First-principles data

According to PET-MAD-S 1.6 (machine-learned potential), AuAgFr2Cl6 (I4/mmm) has an elastic stiffness constant C44 of 13.08 GPa, a Hill-averaged Poisson ratio of 0.268, a longitudinal sound velocity vl (polycrystalline) of 3.021 km s⁻¹, a transverse elastic wave velocity in the polycrystal of 1.700 km s⁻¹ and a Debye temperature (elastic) of 184.0 K. At the MACE-MPA-0 (machine-learned potential) level, Bi3Sc5S (P63/mcm) shows an elastic stiffness constant C44 of 32.21 GPa and a Hill-averaged Poisson ratio of 0.293. At the PET-OMAD-S (machine-learned potential) level, AlAg2Y3 (P4/mmm) shows an elastic stiffness constant C44 of 41.70 GPa, a Hill-averaged Poisson ratio of 0.305, a longitudinal sound velocity vl (polycrystalline) of 4.120 km s⁻¹, a transverse elastic wave velocity in the polycrystal of 2.182 km s⁻¹ and a Debye temperature (elastic) of 255.6 K. According to PET-OMat-S (machine-learned potential), AlGaTi (I41/amd) has an elastic stiffness constant C44 of 73.95 GPa, a Hill-averaged Poisson ratio of 0.224, a longitudinal sound velocity vl (polycrystalline) of 6.227 km s⁻¹, a transverse elastic wave velocity in the polycrystal of 3.714 km s⁻¹ and a Debye temperature (elastic) of 486.7 K.